When an O atom (bonded to 3 In and 1 Ga; 3.18 Å from the defect) at interstitial H (charge +1; as a hydroxyl; nearest metals In at 2.6 Å, In at 2.7 Å, In at 2.7 Å, Zn at 2.7 Å and Zn at 3.6 Å) in low-density a-InGaZnO4 model with ρ = 5.24 g·cm⁻³ is calculated with r2SCAN (remark: not checked against measurements; a learned potential made the glass; without the cell's charged background, about 0.2 eV higher per unit of positive charge; with the core hole its sign may differ), the initial-state O 1s core-level shift (CLS) from the mean O binding energy in the defect-free film is 0.63 eV and the initial-state oxygen 1s core-electron binding energy minus that of the same atom without the defect is 0.28 eV. We ran r2SCAN on an O atom (bonded to 4 In; 3.39 Å from the defect) at interstitial H (charge +1; as a hydroxyl; nearest metals In at 2.5 Å, Ga at 2.7 Å, In at 2.7 Å, In at 2.8 Å and In at 3.1 Å) in amorphous InGaZnO_x (In/Ga/Zn molar ratio 2/1/1) (remark: not checked against measurements; a learned potential made the glass; without the cell's charged background, about 0.2 eV higher per unit of positive charge; with the core hole its sign may differ) and found that its initial-state O 1s core-level shift (CLS) from the mean O binding energy in the defect-free film is -0.40 eV and its initial-state oxygen 1s core-electron binding energy minus that of the same atom without the defect is 0.21 eV. When an O atom (bonded to 5 Zn; to 4 Zn without the defect; 2.77 Å from the defect) at interstitial H (charge -1; as H on metal; nearest metals Zn at 1.6 Å, Zn at 2.0 Å, Zn at 2.5 Å, Zn at 2.7 Å and Zn at 3.1 Å) in amorphous InGaZnO_x (In/Ga/Zn molar ratio 1/1/4) is calculated with r2SCAN (remark: not checked against measurements; a learned potential made the glass; usually not the lowest form at this charge; without the cell's charged background, about 0.2 eV higher per unit of positive charge; with the core hole its sign may differ), the initial-state O 1s core-level shift (CLS) from the mean O binding energy in the defect-free film is -0.33 eV and the initial-state oxygen 1s core-electron binding energy minus that of the same atom without the defect is -0.07 eV. When an O atom (bonded to 1 In and 2 Ga; 2.82 Å from the defect) at interstitial H (charge +1; as a hydroxyl; nearest metals Ga at 2.5 Å, Ga at 2.6 Å, Ga at 2.6 Å, In at 2.8 Å and In at 2.9 Å) in amorphous In-Ga-O with In:Ga = 2:1 is calculated with r2SCAN (remark: not checked against measurements; a learned potential made the glass; without the cell's charged background, about 0.2 eV higher per unit of positive charge; with the core hole its sign may differ), the initial-state O 1s core-level shift (CLS) from the mean O binding energy in the defect-free film is -0.21 eV and the initial-state oxygen 1s core-electron binding energy minus that of the same atom without the defect is -0.04 eV.